Simulation summary

- free-standing ZrO2 slab (parent phase: polar orthorhombic Pca21, orientation: (001), cation layers: 6), polar c axis, 4 H2O adsorbed on each surface per 27 Å² cell, surfaces labeled by the as-cut polarization: one-shot HSE06 on r²SCAN+rVV10 orbitals and geometries (remark: not checked against measurements) energy of the uncleaved crystal above the bulk monoclinic phase (space group P21/c) 62.4 meV per cation
- free-standing HfO2 slab (parent phase: polar orthorhombic Pca21, orientation: (001), cation layers: 2), polar along c, unpassivated, lateral cell optimized, areas and face polarities as cut: LDA on r²SCAN+rVV10 geometries (remark: not checked against measurements) energy of the uncleaved crystal above the bulk monoclinic phase (space group P21/c) 48.6 meV per cation